formula; case; functional; remark; stable charge across the gap of β-Ga2O3 [e]
oxygen vacancy with an added fluorine atom near the interface of amorphous Al₂O₃ deposited on β-Ga₂O₃(2̄01); 6.0 Å into the β-Ga2O3 from interface 1; DFT (r2SCAN); "one site in one model; shallow levels aren't counted"; 1